Calculated properties

r2SCAN+D4 gives trigonal Hf₂ZrSe₆ (space group P-3m1) a volume of 26 Å³ per atom.
r2SCAN predicts that monoclinic KBa₃MgTa₃N₈ (space group P2₁/c) has an energy above competing phases of 26 meV/atom.
r2SCAN gives Al2W3N6 (space group Cmcm) a bulk modulus of 228 GPa.
r2SCANh gives Ti15TeO32 (space group Cm) a theoretical band gap of 2.1 eV.